Simulation summary

HSE06-D3(BJ)//r²SCAN+rVV10 run on CoF2(110), reaction Co(hfac)2* → Co vacancy + Co(hfac)2(g) at a top Co atom (originally bonded to 5 F), A = 1.25 nm² per surface cell (remark: not checked against measurements; another spin state is close in energy) finished: desorption energy of the etch product = 2.40 eV
r²SCAN ΔSCF on r²SCAN+rVV10 geometries run on Ir(111), with a quarter layer of O in fcc hollows (2×2), C atom (bonded to 3 H and Si; one of 3 alike) of intact adsorbed SiMe3(NMe2), coverage 0.98 per nm² (remark: not checked against measurements; at best metastable, as a reacted form is lower) finished: core-level C 1s binding-energy shift (relative to C bonded to 3 H and Si in gaseous SiMe3(NMe2), after adding the adsorbate-free surface's work function) = -0.17 eV